Compound	Case	Method	Remark	Transition level below conduction band (+1/-1, between each charge's most stable site, counting only the hydride at -1) [eV]	Transition level below conduction band (+1/-1, between each charge's most stable site) [eV]
H at an interstitial site in amorphous In-Zn oxide (In:Zn = 2:1 at. ratio)	sample #7, 168 atoms	HSE06 (relaxed in HSE06)	a learned potential made the glass; not checked against measurements; the RPA puts such levels lower in energy	-1.05	-0.83